Calculated properties

Crystal & Space group & Method & Drude plasma frequency [eV] & Root mean square (RMS) electron velocity on the Fermi surface [×10⁵ m/s] & Interconnect figure of merit ρλ [×10⁻¹⁶ Ω m²] & Lowest free-carrier plasma energy [eV] & max. plasma freq. [eV] & Electrical resistivity times electron mean free path (ρ·λ) for transport along the best axis [×10⁻¹⁶ Ω m²] \\
\hline
monoclinic Co₂Sc₂Si & C2/c, #15 & r²SCAN & 2.31 & 2.72 & 27.5 & 1.43 & 2.95 & 18.3 \\